Calculated properties

Calculations on BaLi<sub>8</sub>Zn (P-6) with DFT-PBEsol yield an average volume per atom of 23.9 Å^3/atom.
Calculations on BaZnGaPb2 (I4mm) with DFT-r2SCAN yield an average volume per atom of 28.1 Å^3/atom.
Calculations on K<sub>4</sub>Nb<sub>3</sub>O<sub>12</sub>Sb (Cm) with DFT-r2SCAN yield an average volume per atom of 12.7 Å^3/atom.
With DFT-r2SCAN, we obtain for GePPt (P2<sub>1</sub>3) an average volume per atom of 17.1 Å^3/atom.
With DFT-r2SCAN, we obtain for CHf<sub>2</sub>P (P6<sub>3</sub>/mmc) an average volume per atom of 15.2 Å^3/atom.
Calculations on CrLi<sub>2</sub>O<sub>3</sub> (C2/m) with DFT-HSE06 yield an average volume per atom of 8.3 Å^3/atom.
Calculations on FLaO<sub>5</sub>Ti<sub>2</sub> (Cm) with DFT-PBEsol yield an average volume per atom of 13.2 Å^3/atom.
With r2SCAN+rVV10, we obtain for RbReO2Cl4 (C2) (no spin) an average volume per atom of 23.6 Å^3/atom.